Simulation summary

monoclinic hafnium oxide in No. 14, nitrogen in an interstitial position neighboring hafnium-site titanium, spin magnetic moments of 0 and 1 μB in charge states +3 and +2, respectively, metastable in charge state +3 by DD-r2SCAN (remark: such values missed their lab check) → emission width at 0 K (electron capture at charge +3) 0.63 eV
reaction SiH₃N(CH₃)₂* → N(CH₃)₂* + SiH₃* on Ni/Si-terminated NiSi(111) precovered with 1.9 acac per nm², 1.54 nm² cell, acac: acetylacetonate by rev-vdW-DF2 (remark: this method missed its lab check on clean surfaces' barriers; no saddle, and the path may rise further) → energy of the proposed path's top relative to the gas-phase reactant 0.07 eV
pristine (001) facet of C54-type TiSi₂, N atom (in C6H18N3Ti; bonded to 2 C and Ti) of reacted TiCp(NMe2)3 (split into C6H18N3Ti (on Si and Ti) and C5H5 (on Ti)), 0.64 nm⁻² coverage by PBEsol ΔSCF on r2SCAN+rVV10 geometries (remark: not checked against measurements; the thin slab distorts; the surface is metastable, as it has a lower form; other products may be lower; a charge-transfer final state, so the main line may lie higher) → core-level N 1s binding-energy shift (relative to N bonded to 2 C and Ti in gaseous TiCp(NMe2)3, after adding the adsorbate-free surface's work function) -1.10 eV
amorphous In-Ga-Zn oxide (In:Ga:Zn = 1:2:1), Zn atom (bonded to 4 O; 3.84 Å from the defect) at an O vacancy holding one H (charge +1; as H on metal; the missing O was bonded to 1 In and 2 Ga; nearest metals Ga at 1.6 Å, Ga at 2.8 Å, In at 2.8 Å, In at 2.9 Å and Zn at 3.2 Å) by r2SCAN meta-GGA (remark: not checked against measurements; a learned potential made the glass; without the cell's charged background, about 0.2 eV higher per unit of positive charge; with the core hole its sign may differ) → initial-state Zn 1s binding-energy shift (relative to its element's mean in the defect-free film) 0.11 eV, initial-state Zn 1s binding-energy shift (relative to the same atom without the defect) -0.02 eV